Calculated properties

With r2SCAN+rVV10, we obtain for an ultrathin sheet of rhombohedral CrCl$_{3}$ (1L) a cleavage energy of 0.21 J/m2.